Simulation summary

| Crystal | Space group | Case | Method | Result |
|---|---|---|---|---|
| CdZn4Se5 | I-4m2 | +1.5% shear strain between [110] and [001] | Stillinger-Weber (force field) | ΔE vs. the undeformed cell 0.503 meV atom⁻¹; τ_shear 0.441 GPa |
| Hf₃ZrTi₂N₆ | Pm | +1.5% (001) biaxial strain | PET-OMAD-S (machine-learned potential) | ΔE vs. the undeformed cell 5.770 meV atom⁻¹; mean in-plane stress σ_∥ (positive = tensile) 5.631 GPa |